When the reaction step from Zn(C2H5)2* and MoO2F2* to Zn(C2H5)2F* and MoO2F* on the Mo(110) facet is calculated with harmonic transition-state theory on r2SCAN+rVV10//rev-vdW-DF2 (remark: the same calculation in rev-vdW-DF2 missed its lab check on barriers; a lower path, on which other bonds change too, may exist; only an estimate, as no saddle converged), the log10 of the forward rate constant in s⁻¹ at 200 °C, per site at unit coverages is 6.8, the log10 of the forward rate constant in s⁻¹ at 300 °C, per site at unit coverages is 8.0 and the log10 of the forward rate constant in s⁻¹ at 400 °C, per site at unit coverages is 8.9.
When the reaction CH3CH2CH* → CH3CH2C* + H* on Ru(10-11) is calculated with harmonic transition-state theory on optB88-vdW//rev-vdW-DF2 (remark: the same calculation in rev-vdW-DF2 missed its lab check on barriers), the log₁₀ of the forward rate constant kf (s⁻¹) at 200 °C is 11.4, the log₁₀ of the forward rate constant kf (s⁻¹) at 300 °C is 11.7, the log₁₀ of the forward rate constant kf (s⁻¹) at 400 °C is 11.9 and the log10 of the reverse rate constant in s⁻¹ at 300 °C, per site at unit coverages is 3.5.